Compound  Symmetry  System  Functional  Result
Ca3LaPd4  P4/mmm  (104) surface  the study of adsorption in BEEF-vdW (on RPBE's structures)  σ_BEEF-vdW(ΔE_ads(H)) 0.08 eV
Th2Al2C3  Pnnm  -  DFT-r2SCAN  total magnetic moment per atom 0.0 μB/atom
Pt2CuIn  P4/mmm, #123  (221) slab  DFT-r2SCAN  work function Φ 4.5 eV
rock-salt ZrSe  -  -  DFT-r2SCAN  density 6.89 g/cc; atomisation energy per atom 5.27 eV/atom; total DOS at the Fermi energy 0.77 per eV per atom